{"formula": "wurtzite gallium nitride", "case": "Ru dopant on a Ga site, charge -1, spin 2, about Cs symmetry, nucleus: Ru with 4 N at 2.13 to 2.16 Å, part of the defect and with the most spin", "xc": "PBEsol on HSE06 geometries", "remark": "transition-metal guests' couplings missed their lab check; the ground state is unsure; the orbital term is left out, and may be large", "¹⁰¹Ru Fermi-contact hyperfine parameter [MHz]": 35.2, "b(¹⁰¹Ru) [A∥ = a + 2b] [MHz]": -8.47}
{"formula": "corundum (alumina)", "case": "Ru interstitial defect, charge +3, spin 1/2, about C1 symmetry, nucleus: Ru with 6 O at 1.93 to 2.07 Å and 1 Al at 2.26 Å, part of the defect and with the most spin", "xc": "PBEsol on HSE06 geometries", "remark": "transition-metal guests' couplings missed their lab check; the orbital term is left out, and may be large", "¹⁰¹Ru Fermi-contact hyperfine parameter [MHz]": 51.4, "b(¹⁰¹Ru) [A∥ = a + 2b] [MHz]": 31.2}